DFT results

reaction Rh(acac)3* → Rh(CH3C(O)CHC(CH2)O)(acac)2* + H* on Rh(111) precovered with 0.6 acac per nm², 1.57 nm² cell, acac: acetylacetonate by RPBE//rev-vdW-DF2 (remark: any barrier to entering the layer is left out) → ETS − E(gas-phase reactant) 2.40 eV
the reaction HMe-amd* → Me-amd* + H* on Al/Rh-terminated RhAl(110), HMe-amd: N,N'-dimethylacetamidine, Me-amd: N,N'-dimethylacetamidinate by RPBE//rev-vdW-DF2 → ETS − E(gas-phase reactant) 0.40 eV
cleavage of adsorbed Si3H8 into adsorbed SiH3SiHSiH3 and one H adatom on the Si-terminated (021) face of TiSi2 in the C49 structure (lattice constants ordered a < c < b) by RPBE//rev-vdW-DF2 (remark: further bonds break past the saddle) → ETS − E(gas-phase reactant) 0.29 eV
the reaction HN(CH3)2* → N(CH3)2* + H* on Si-terminated tetragonal MoSi2(112) precovered with 2.4 N(CH3)2 per nm², 1.24 nm² cell by r²SCAN+rVV10//rev-vdW-DF2 (remark: the same calculation in rev-vdW-DF2 missed its lab check on clean surfaces' barriers; any barrier to entering the layer is left out) → ETS − E(gas-phase reactant) -0.27 eV
reaction Ir(EtCp)(chd)* → Ir(chd)* + (EtCp)* on Ir(111) precovered with 1.2 (EtCp) per nm², 1.61 nm² cell, chd: 1,3-cyclohexadiene by r²SCAN+rVV10//rev-vdW-DF2 (remark: the same calculation in rev-vdW-DF2 missed its lab check on clean surfaces' barriers; any barrier to entering the layer is left out; DFT didn't follow the whole path; the saddle is mainly another motion than the bond's breaking) → ETS − E(gas-phase reactant) -0.70 eV
reaction Ru(dmbd)(CO)3* → Ru(dmbd)(CO)2* + CO* on Ru(0001) precovered with 7.5 H per nm², 1.59 nm² cell, dmbd: 2,3-dimethylbutadiene by rev-vdW-DF2 (remark: this method missed its lab check on clean surfaces' barriers) → ETS − E(gas-phase reactant) -3.26 eV, difference in gas-referenced transition-state energy between the covered and clean surfaces (covered − clean) 0.31 eV
reaction Al(C2H5)2(EtCp)* → Al(C2H5)2* + (EtCp)* on Al/Ni-terminated NiAl(110) by optB88-vdW//rev-vdW-DF2 (remark: the same calculation in rev-vdW-DF2 missed its lab check; only an estimate, as no saddle converged) → ETS − E(gas-phase reactant) -1.00 eV
SiH2Cl2* → SiHCl2* + H* step on the Si-terminated PtSi(011) slab (axes b < a < c) by RPBE//rev-vdW-DF2 → ETS − E(gas-phase reactant) 0.56 eV